[HSE06 on r2SCAN geometries] indium gallium oxide (amorphous, 3 In per 1 Ga), O atom (bonded to 2 In and 1 Ga; 1.64 Å from the defect) at interstitial H (charge -1; as a hydroxyl; nearest metals Ga at 2.3 Å, Ga at 2.4 Å, In at 2.8 Å, In at 3.0 Å and In at 3.1 Å) (remark: such values missed their lab check; a learned potential made the glass; it may ionize in a larger cell; metals trap two of the electrons, and in HSE06 such forms are almost never as stable as charge +1): C_Q (e²qQ/h) of ¹⁷O = 3.84 MHz
[r2SCAN meta-GGA] Zn2SnO4 (P4122) with Cl at 1.56% of the O positions and a dopant density of 7.7×10^20 cm^-3, periodic array of neutral dopants, site beside 3 Zn and 1 Sn, at the undoped r2SCAN lattice, no spin-orbit coupling (remark: not checked against measurements): rigid-band Fermi level above the CBM of the pristine host at the same electron density = 0.966 eV, rigid-band density of states at the Fermi level of the undoped host at the same electron concentration = 1.5e+21 per eV per cm³
[harmonic transition-state theory on rev-vdW-DF2] reaction of adsorbed Hf(N(CH3)2) with adsorbed H to form adsorbed Hf and adsorbed HN(CH3)2 on the Hf/N-terminated HfN(100) surface (remark: this method missed its lab check on barriers; the saddle is only one stage's, and another may be higher; DFT didn't follow the whole path): 200 °C forward rate constant per site at unit coverages, log10(k/s⁻¹) = -8.3, 300 °C forward rate constant per site at unit coverages, log10(k/s⁻¹) = -4.6, 400 °C forward rate constant per site at unit coverages, log10(k/s⁻¹) = -1.9, log10 of the reverse rate constant in s⁻¹ at 300 °C, per site at unit coverages = 8.7
[PBEsol on HSE06 geometries] wurtzite GaN, (Mn_Ga + P_N) complex, charge +1, spin 3/2, about Cs symmetry, nucleus: Mn with 3 N at 1.88 to 1.89 Å and 1 P at 2.21 Å, part of the defect and with the most spin (remark: transition-metal guests' couplings missed their lab check; the orbital term is left out, and may be large): isotropic part of the manganese-55 hyperfine interaction = -71.4 MHz, ⁵⁵Mn anisotropic hyperfine coupling b (A∥ = a + 2b) = -8.81 MHz
[LAK on r2SCAN geometries] amorphous In-Ga-Zn oxide (In:Ga:Zn = 4:1:1), O atom (neighbours Ga at 1.83 Å (which has 4 O), In at 2.06 Å (5 O), In at 2.11 Å (5 O); 2.66 Å from the defect) at an O vacancy (charge +2; the missing O was bonded to 2 In and 1 Ga; nearest metals In at 2.3 Å, Ga at 2.6 Å, In at 2.8 Å, Zn at 3.0 Å and In at 3.8 Å) (remark: such values missed their lab check; a learned potential made the glass): C_Q (e²qQ/h) of ¹⁷O = 5.09 MHz, electric field gradient asymmetry parameter = 0.25
[DLPNO-CCSD(T)/CBS//B3LYP-D4 plus ωB97M-V/SMD solvation] splitting in aqueous solution, by the F⁻ anion with the NH4⁺ cation, of the Si–N bond in the Si(NH2)(OH)2-NH2 cluster used to model silicon nitride, 3 additional explicit water molecules, 1 M preassociated etchant, associative pathway (remark: this method missed its lab check; in ωB97M-V/SMD it lies below a neighboring minimum, so is no barrier from that side): TS2 free energy referenced to the free reactants (H-transfer step, T = 25 °C) = 29.1 kJ/mol
[HSE06 hybrid DFT] β-Ga2O3 (space group C2/m), (Mg_Ga + Mg_Ga) complex, charge 0, spin 1, on the Ga site with 4 O at a mean 1.84 Å and the Ga site with 6 O at a mean 2.00 Å, about C1 symmetry: N↑ − N↓ summed over all Ga atoms = -0.04 electrons, N↑ − N↓ summed over all Mg atoms = -0.01 electrons, N↑ − N↓ summed over all O atoms = 2.05 electrons
[ωB97M-V//ωB97X-D3(BJ)] gaseous Hf(SiH3)(NMe2)3, name: tris(dimethylamido)(silyl)hafnium: energy of the relaxed cation relative to the cation at the neutral geometry = -0.77 eV
[RPBE] single titanium adatom at an A-type step, with its square microfacet, on Co(0001) (remark: the same calculation in r2SCAN+rVV10 missed its lab check on metal adatoms): adatom binding energy at the foot of the step, relative to the free atom (negative if bound) = -5.365 eV
[r2SCAN meta-GGA] Al diffusion along the coincidence interface of Ru(0001) with Si-terminated 3C-SiC(111), near-coincidence 4:3 cell, rotated through 30°, SiC layer under 1.4% and 1.4% in-plane strain (remark: this method missed its lab check; an idealized interface): excess energy of Al on a substitutional site over the most favorable Al configuration there = 0.00 eV, energy of the Al–vacancy complex on Ru sites above the most stable Al configuration there = 1.89 eV
[r2SCAN with semicore states] indium gallium oxide (amorphous, 1 In per 2 Ga), O atom (bonded to 2 In and 1 Ga at 1.86 to 2.14 Å), pristine structure from quench run 8 (remark: such values missed their lab check; a learned potential made the glass): C_Q (e²qQ/h) of ¹⁷O = 6.08 MHz
[r2SCAN meta-GGA] manganese on Al sites in the Al3Sc(111) / Ta-terminated WC-type TaN(0001) coincidence interface, area per solute 0.87 nm², supercell with 1:4 surface cells, rotation angle 0°, in-plane strains in TaN of -1.6% and -1.6% (remark: this method missed its lab check; an idealized interface, with no sites tried inside the TaN; the host has moments that may be an artifact; the conductor would break within itself first): Rice-Wang change in work of separation per solute atom, solute on the Al3Sc fracture surface (negative if embrittling) = -0.06 eV, shift in the work of separation per unit interface area due to segregation, for cleavage leaving the solute on Al3Sc = -0.01 J m⁻²
[r2SCAN+rVV10] HNMe2 adsorbed on fluorinated bixbyite In2O3(111), with 10.1 F per nm², adsorbed as the whole molecule, 0.56 per square nanometre (remark: one of several forms of this termination): net charge of the adsorbed species by Bader partitioning = 0.19 e, adsorbate-induced shift of the vacuum level = -0.55 eV
[r2SCAN + transition-state theory with a kT/h prefactor] regular Si-O bond near the interface of SiO2 on the polar faces of 4H-SiC (model 3), 0.2 Å into the amorphous SiO2 from interface 1, the Si face, (0001), of 4H-SiC against SiO2, total charge 0, reaction: Si-O + H2 → Si-H + H-O (remark: one path at one site in one model; not checked against measurements): log10 of the forward rate constant (s⁻¹) from the ZPE-corrected barrier at 125 °C = -13.7, log10 of the forward rate constant (s⁻¹) from the ZPE-corrected barrier at 400 °C = -2.6, log10 kr (s⁻¹, ZPE-corrected, T = 125 °C) = -8.8, log10 kr (s⁻¹, ZPE-corrected, T = 400 °C) = 0.3
[rev-vdW-DF2] bare TiN(100), ordered monolayer of the carboxylic acid C13H23F3O2 (R-COOH → RCOO* + ½ H2, R = 12,12,12-trifluorododecyl), 3.2 molecules per nm², 2 per cell (remark: this kind of calculation missed its lab check; such changes were mostly too negative): work-function modification Δϕ due to the coating = 0.86 eV
[r2SCAN+rVV10] Cl2 adsorbed on the clean p(2×2) Si0.5Ge0.5(100) surface with buckled dimers, coverage 0.82 per nm², reacted: split into 2 × Cl (on Si), 1 Cl-Cl bond opened (remark: this method missed its lab check; one random arrangement of the alloy): adsorption energy of the reacted state relative to the gas-phase molecule (negative if exothermic) = -5.18 eV
[r2SCAN ΔSCF] monoclinic O2Zr (space group P2_1/c), (Al_Zr + Ga_Zr) complex, charge -2, atom: O with 1 Al at 1.92 Å and 2 Zr at 2.13 to 2.17 Å, 1.9 Å from the defect (remark: such values missed their lab check): O 1s XPS chemical shift vs. the equivalent site in the defect-free crystal = -0.89 eV, O 1s core-level shift with respect to the site-averaged pristine bulk value = -0.66 eV, O 1s BE shift due to initial-state effects, relative to the same lattice site in the pristine bulk = -0.95 eV, core-hole screening component of the oxygen 1s XPS chemical shift vs. the same crystallographic site in the defect-free crystal = 0.06 eV
[PBE0-D3(BJ)//ωB97X-D3(BJ)] gaseous SiCpF2, name: (cyclopentadienyl)difluorosilicon (remark: not checked against measurements): adiabatic electron affinity = 2.12 eV, vertical detachment energy of the anion = 2.89 eV
[DD-PBE0 on HSE06 geometries] 3C-CSi, Zn_Si, 3C polytype, charge +1, spin 3/2, about Td symmetry, nucleus: Si with 4 C at 1.88 to 1.89 Å, 3.59 Å from the atom with the most spin, mean of 6 alike: Voronoi spin population of the atom = 0.000 electrons
[optB88-vdW on rev-vdW-DF2 geometries] Ni(111) (clean surface), ordered monolayer of the thiol C11H22S (R-SH → RS* + ½ H2, R = undec-10-enyl), 2-molecule cell, 5.5 molecules/nm² (remark: this kind of calculation missed its lab check; such changes were mostly too negative; noisy by about 0.05 eV): work-function modification Δϕ due to the coating = -1.42 eV
[r2SCAN meta-GGA] indium zinc oxide (amorphous, 1 In per 5 Zn), Zn atom (bonded to 4 O; to 5 O without the defect; 2.44 Å from the defect) at interstitial H (charge +1; as a hydroxyl; nearest metals Zn at 2.4 Å, Zn at 2.5 Å, Zn at 2.5 Å, Zn at 2.6 Å and Zn at 2.6 Å) (remark: such values missed their lab check; a learned potential made the glass; includes a lasting rearrangement of the glass): C_Q(⁶⁷Zn) = 20.0 MHz, electric field gradient asymmetry parameter = 0.20
[PBEsol on HSE06 geometries] cassiterite (O2Sn), (Ga_Sn + N_O) complex, charge -1, spin 1/2, about C2v symmetry, nucleus: Ga with 5 O at 1.98 to 2.04 Å and 1 N at 2.03 Å, part of the defect, 2.03 Å from the atom with the most spin (remark: the sign means little, as η is near 1): CQ(⁶⁹Ga) = 16.7 MHz
[RPBE//rev-vdW-DF2] *CH3NC(CH3)NCH2 → *CH3NC(CH3)NCH + *H over Cu(111) (remark: not checked against measurements): reaction energy for separately adsorbed reactants and products = 0.58 eV
[LC-ωPBE-D3(BJ)/SMD//B3LYP-D4] OH⁻-mediated Al–O bond cleavage in the Al(OH)2(H2O)-OSi(OH)3 cluster model of aluminum silicate in aqueous solution, hydrolysis in 1 M etchant with 3 extra explicit solvent waters (remark: this method missed its lab check; includes the metal's uptake of water; the metal may hold too few waters; forms with a further bridge, which can be much lower, were left out): relative Gibbs energy of the pre-reactive complex (25 °C, separated reactants as zero) = -67.1 kJ/mol, Gibbs free energy of activation for Al–O bond cleavage at 25 °C relative to the separated reactants = -13.1 kJ/mol, free energy of the product complex with respect to the isolated reactants at 25 °C = -50.7 kJ/mol
[HSE06 on r2SCAN+rVV10 geometries] rock salt AlN with Ca on 16.7% of the cation sites and Ge on 16.7% of the cation sites, stress-free, one quasi-random Al32Ca8Ge8N48 cell (remark: this method missed its lab check): computed bandgap (counting any defect levels) = 3.12 eV
[HSE06 on r2SCAN geometries] amorphous Ga-Zn oxide (Ga:Zn = 1:5), O atom (bonded to 1 Ga and 3 Zn; 2.77 Å from the defect) at an O vacancy holding two H (charge 0; as two H on metals; the missing O was bonded to 1 Ga and 3 Zn; nearest metals Zn at 1.6 Å, Ga at 2.0 Å, Zn at 2.2 Å, Zn at 2.3 Å and Ga at 3.3 Å) (remark: such values missed their lab check; a learned potential made the glass): C_Q (e²qQ/h) of ¹⁷O = 3.13 MHz
[LDA on r2SCAN+rVV10 geometries] parallel-plate capacitor of wurtzite-type Al0.67Sc0.33N(0001) with both Pt(111) plates grounded, 8 cation planes thick, ordered alloy with zigzag chains of the rarer cation, fcc Pt strained to fit the film, single domain, with In in place of all the outermost cations at its top interface, polarized toward the top interface (remark: not checked against measurements; a band edge is near the Fermi level in r2SCAN+rVV10, so carriers may spill into the film): Φn(top interface) − Φn(stoichiometric top interface) = 1.01 eV
[HISS] V_Si near the interface of Hf0.5Zr0.5O2/SiO2 on Si(001), Si side of interface 1 (upper Si(001) face adjoining SiO2), depth 1.7 Å, site with 4 Si neighbors (remark: one site in one model; one charge is only metastable; a nearby site is lower; a lower state of another sort isn't counted; includes a wider rearrangement of the stack; not converged with the cell's size; the same calculation in HSE06 missed its lab check): ε(0/-2) − E_VBM, Si = 1.53 eV, ε(-1/-2) − E_VBM, Si = 1.53 eV
[ωB97M-V//ωB97X-D3(BJ)] reactant complex (RC) of the oxidative addition W(CO)5(g) + PH3(g) → WH(PH2)(CO)5(g), singlet spin state (remark: not checked against measurements): 298 K enthalpy referenced to the isolated reactants = -155.5 kJ/mol
[r2SCAN on HSE06 geometries] hexagonal La2O3 (space group P-3m1), vanadium (V, which isn't a vacancy) on La's site, charge +1, spin 1/2, about Cs symmetry, nucleus: La with 7 O at 2.37 to 2.72 Å, 3.97 Å from the atom with the most spin, mean of 2 alike: Voronoi spin population of the atom = 0.002 electrons
[r2SCAN meta-GGA] Ru (space group P6_3/mmc), unsupported 2.99-nm-thick nanosheet with (0001) faces, made, 14 atomic layers thick, top surface covered by an ordered fluorine overlayer at 7.9 atoms nm⁻², T = 300 K, current ∥ [1-100] (remark: not checked against measurements): conductance per unit width in the ballistic limit = 53.6 G₀/nm, Sharvin conductance per unit area = 1.39 ×10¹⁵ S/m², Sharvin conductance per unit area relative to the bulk value = 0.990, fraction of bulk conductivity at the same constant scattering time = 0.816, ballistic conductance relative to the clean film along the same crystal direction = 0.945
[transition-state theory with Eckart tunneling on r2SCAN-D4//ωB97X-D3(BJ)] the gas-phase protolysis Pt(CH3)3Cp + HCOOH → Pt(HCOO)(CH3)3 + CpH (remark: the same calculation in ωB97M-V missed its lab check on rates; part of the path wasn't followed, so the barrier may be higher): log10 of the bimolecular rate constant in cm³/(molecule·s) at 100 °C (high-pressure limit) = -20.9, log10 of the bimolecular rate constant in cm³/(molecule·s) at 200 °C (high-pressure limit) = -19.7, log10 of the bimolecular rate constant in cm³/(molecule·s) at 300 °C (high-pressure limit) = -18.9, log10 of the bimolecular rate constant in cm³/(molecule·s) at 400 °C (high-pressure limit) = -18.3